First-principles data

## YHfRh (P4/nmm, no. 129)
r2SCAN+rVV10 results
volume: 23 Å³ per atom

## NdMg4Ga2 (Cmmm)
r2SCAN meta-GGA results
volume: 22 Å³ per atom

## TbTiO₃F (C2/m, no. 12)
HSEsol results
volume: 13 Å³ per atom

## Na₃CuO₂ (Ibam, no. 72)
r2SCAN meta-GGA results
volume: 13 Å³ per atom